| Formula | Case | Method | Remark | Result |
|---|---|---|---|---|
| gaseous GaMe(NHMe) | name: methyl(methylamido)gallium | ωB97M-V//ωB97X-D3(BJ) | - | change in the cation's energy on relaxing from the neutral's geometry -1.24 eV; change in the anion's energy on relaxing from the neutral's geometry -0.42 eV |
| gaseous W(CO)5(PH3) | name: pentacarbonyl(phosphine)tungsten | ωB97M-V//ωB97X-D3(BJ) | - | change in the cation's energy on relaxing from the neutral's geometry -0.25 eV |
| gaseous As(NMe2)3 | name: tris(dimethylamino)arsine | ωB97M-V//ωB97X-D3(BJ) | - | change in the cation's energy on relaxing from the neutral's geometry -0.40 eV |
| gaseous FeH(CO)4 | name: tetracarbonylhydridoiron | ωB97M-V//ωB97X-D3(BJ) | - | change in the cation's energy on relaxing from the neutral's geometry -0.40 eV; change in the anion's energy on relaxing from the neutral's geometry -0.67 eV |
| gaseous GaCl2(OiPr) | name: dichloro(isopropoxo)gallium | ωB97M-V//ωB97X-D3(BJ) | the ion is at best metastable | change in the cation's energy on relaxing from the neutral's geometry -0.73 eV |
| gaseous NbH | name: niobium monohydride | ωB97M-V//ωB97X-D3(BJ) | - | change in the cation's energy on relaxing from the neutral's geometry -0.02 eV |
| gaseous AlMe2(iBu) | name: isobutyldimethylaluminium | ωB97M-V//ωB97X-D3(BJ) | - | change in the cation's energy on relaxing from the neutral's geometry -0.90 eV |
| gaseous cyclopentanone | - | ωB97M-V//ωB97X-D3(BJ) | - | change in the cation's energy on relaxing from the neutral's geometry -0.09 eV |
| gaseous IrBr3 | name: iridium tribromide | ωB97M-V//ωB97X-D3(BJ) | a ground state's spin is unsure | change in the cation's energy on relaxing from the neutral's geometry -0.10 eV; change in the anion's energy on relaxing from the neutral's geometry -0.29 eV |
| gaseous Rh(CO)3(NO) | name: tricarbonyl(nitrosyl)rhodium | ωB97M-V//ωB97X-D3(BJ) | - | change in the cation's energy on relaxing from the neutral's geometry -1.47 eV; change in the anion's energy on relaxing from the neutral's geometry -0.90 eV |
| gaseous WO2H2 | name: dihydridodioxotungsten | ωB97M-V//ωB97X-D3(BJ) | - | change in the cation's energy on relaxing from the neutral's geometry -0.15 eV; change in the anion's energy on relaxing from the neutral's geometry -0.37 eV |
| gaseous Mn(allyl) | name: (allyl)manganese | ωB97M-V//ωB97X-D3(BJ) | - | change in the cation's energy on relaxing from the neutral's geometry -0.20 eV; change in the anion's energy on relaxing from the neutral's geometry -0.07 eV |
| gaseous RhCl2(OH) | name: dichloro(hydroxo)rhodium | ωB97M-V//ωB97X-D3(BJ) | a ground state's spin is unsure | change in the cation's energy on relaxing from the neutral's geometry -0.09 eV; change in the anion's energy on relaxing from the neutral's geometry -1.18 eV |
| gaseous PBr | name: phosphorus monobromide | ωB97M-V//ωB97X-D3(BJ) | - | change in the cation's energy on relaxing from the neutral's geometry -0.16 eV; change in the anion's energy on relaxing from the neutral's geometry -0.14 eV |
| gaseous RuMe(CO) | name: carbonyl(methyl)ruthenium | ωB97M-V//ωB97X-D3(BJ) | - | change in the cation's energy on relaxing from the neutral's geometry -0.19 eV |
| gaseous RhCp(NMe3) | name: (cyclopentadienyl)(trimethylamine)rhodium | ωB97M-V//ωB97X-D3(BJ) | - | change in the cation's energy on relaxing from the neutral's geometry -0.33 eV |